- 2×1-reconstructed Si(100) slab with both atoms of every dimer singly F-terminated, surface Si atom (bonded to F and 2 Si, and to C of the adsorbate; 1.4 Å below the adsorbate-free surface's top heavy atom; one of 2 alike) beside reacted C2H4 (inserted into a surface Si-Si bond), adsorbate coverage of 0.85 per nm²: HSE06 ΔSCF on r2SCAN+rVV10 geometries (remark: other products may be lower) Si 2p3/2 binding energy (referenced to the vacuum level of the adsorbate-free surface, calibrated to one measured line) 106.99 eV, XPS chemical shift of Si 2p3/2 from the substrate component 1.27 eV
- magnesium zinc oxide MgZnO$_2$ (space group Pmc2$_1$, #26), Pd at the Mg position (Pd$_\text{Mg}$), alloy with an ordered atomic arrangement: HSE06 hybrid DFT free-to-bound emission linewidth at 300 K (electron capture in charge state +1) 0.62 eV